First-principles data

Task: estimate the ωB97M-V/SMD//B3LYP-D4 result for the aqueous cleavage of the Si-Si bond of SiH(SiH3)2-SiH3 (a cluster model of silicon) by OH⁻ (3 further explicit waters, etchant at 1 mol/L, associative path) (remark: this method missed its lab check).
Answer: electronic energy of the second transition state relative to the separated reactants (Si-Si breaks) -7.0 kJ/mol

Q: What does ωB97M-V/SMD//B3LYP-D4 give for Si-O bond breaking by HF2⁻(aq) in SiO2 modeled as a Si(OH)2F-OSiH3 cluster (with 2 extra explicit water molecules and 1 M etchant, via an associative route) (remark: this method missed its lab check; the vibrations don't confirm a saddle)?
A: The electronic energy of the second transition state relative to the separated reactants (H transfer) is -43.7 kJ/mol.

Q: What does ωB97M-V/SMD//B3LYP-D4 give for the aqueous oxidation of the Si-Ge bond of Si(GeH3)2(OH)-GeH3 (a cluster model of SiGe) by H2O2 with HCl (3 further explicit waters, etchant at 1 mol/L, its parts already together, multistep oxidation) (remark: this method missed its lab check; a structure keeps a stray imaginary mode)?
A: The electronic energy of the second transition state relative to the separated reactants (Si-O forms, Ge-O forms, Si-Ge breaks and O-O breaks) is 57.9 kJ/mol.

Task: estimate the ωB97M-V/SMD//B3LYP-D4 result for the aqueous cleavage of the Si-H bond of Si(OH)-H on an edge of a ten-atom cage cut from silicon and capped with H, as on a (100) face (a cluster model of silicon) by water (helped by NH3) (3 further explicit waters, etchant at 1 mol/L, associative path) (remark: this method missed its lab check; no saddle was found, so a constrained structure stands in for it).
Answer: electronic energy of the second transition state relative to the separated reactants (Si-H breaks) 11.2 kJ/mol